First-principles data

- TiRuRhIn [P4/mmm]: r²SCAN net magnetic moment 0.00 μB per atom
- vacancy-ordered double perovskite rubidium hexabromopalladate: optB86b-vdW formation energy -1.03 eV per atom